First-principles data

orthorhombic cesium potassium lithium chloride CsK2LiCl4 in Cmmm was studied in r2SCAN, where its mean bond length at the Li site for 6-fold coordination equals 2.794 Å.
Within r2SCAN, orthorhombic NaLi5Br2I4 in Cmmm is found to have a mean bond length at the Li site for 6-fold coordination of 2.976 Å.